First-principles data

[r²SCAN] L12 TaCo3 in Pm-3m: total magnetic moment per atom = 0.5 μ_B/atom
[r²SCAN+U+rVV10] K2MnBr4Cl2 in #12: total magnetic moment per atom = 0.0 μ_B/atom
[r²SCAN] Li3CuF6 in #33: total magnetic moment per atom = 0.2 μ_B/atom
[r²SCAN] La4InGe3 in #25: total magnetic moment per atom = 0.0 μ_B/atom
[r²SCAN+U+rVV10] PaTiBr6 in #12: total magnetic moment per atom = 0.4 μ_B/atom
[r²SCAN] YTiP in #62: total magnetic moment per atom = 0.0 μ_B/atom
[r²SCAN+rVV10] Ag5Br8 in #12: total magnetic moment per atom = 0.0 μ_B/atom
[r²SCAN+U] Na2LiNpI6 in R3: total magnetic moment per atom = 0.4 μ_B/atom
[r²SCAN+U] Ca2CrRhO6 in #14: total magnetic moment per atom = 0.1 μ_B/atom
[r²SCAN] CuAs2O6 in #12: total magnetic moment per atom = 0.0 μ_B/atom
[r²SCAN] AcVOSe2 in #12: total magnetic moment per atom = 0.4 μ_B/atom
[r²SCAN] HfVB2 in #38: total magnetic moment per atom = 0.0 μ_B/atom